Simulation summary

We ran HSE on Lu_Ir in rutile iridium oxide (1/8 substitution) and found that its average DOS within approximately ±0.4 eV of the Fermi level is 0.354 states/eV per atom.